Calculated properties

Compound, Symmetry, Case, Functional, Result
Ba₂Ca₂As₂O, No. 139, T = 600 K, r²SCAN+rVV10, median v_g of heat-carrying phonons along the direction of lowest κ 1.7 km/s; median τ of heat-carrying phonons along the direction of lowest κ 13 ps
SrBi₂Te₄, No. 166, T = 300 K, r²SCAN+rVV10, median v_g of heat-carrying phonons along the direction of lowest κ 0.70 km/s; median τ of heat-carrying phonons along the direction of lowest κ 37 ps
Cs2Sn2O3, Pnma, at 300 K, r²SCAN+rVV10, median v_g of heat-carrying phonons along the κ_max direction 1.6 km/s; median lifetime of phonons carrying heat along the best-conducting direction 12 ps
Sr₄MgFe₂O₆S₂, No. 115, T = 600 K, r2SCAN, median v_g of heat-carrying phonons along the κ_max direction 2.2 km/s; median lifetime of phonons carrying heat along the best-conducting direction 2.9 ps